Calculated properties

The (110) surface of MgYPdAg (space group F-43m) (12.0 Å film) was studied in DFT (PBEsol), where its surface energy equals 1.1 J/m2.

Li₂Ta₃N₅ (space group C2/m) was studied in MS-B86bl, where its density of states within about 0.4 eV of the Fermi level equals 0.169 states/eV per atom.